Calculated properties

With r2SCAN ΔSCF, we obtain for a substitutional fluorine impurity at the oxygen site complexed with a substitutional phosphorus impurity at the silicon site in alpha-quartz silicon dioxide (P3221, #154) (charge -2, atom: F with 1 Si at 1.71 Å, part of the defect) (remark: such values missed their lab check, which had only other elements) a F 1s XPS chemical shift vs. F on the O site (q = +1) of -7.72 eV, an initial-state term of ΔEB(F 1s) (reference: F on the O site, defect charge +1) of -7.27 eV and a F 1s XPS shift due to final-state effects (referenced to fluorine substituting for oxygen in the +1 charge state) of -0.45 eV. Calculations on an F atom (bonded to Cl, and to Al of the surface) of intact adsorbed ClF3 on am-Al2O3 with a surface OH concentration of 7.2 per nm² (surface coverage 0.90 nm⁻²) with r2SCAN ΔSCF on r2SCAN+rVV10 geometries (remark: not checked against measurements; one small patch, and a learned potential made the glass; the surface is metastable, as it has a lower form; at best metastable, as a reacted form is lower) yield a shift in fluorine 1s binding energy from that of fluorine bonded to chlorine at a distance of 1.71 Å in ClF3 vapour of -2.55 eV, an initial-state part of the F 1s shift (relative to F bonded to Cl in gaseous ClF3, 1.71 Å from its heavy neighbour) of -1.00 eV and a final-state (screening) part of the F 1s shift (relative to F bonded to Cl in gaseous ClF3, 1.71 Å from its heavy neighbour) of -1.55 eV.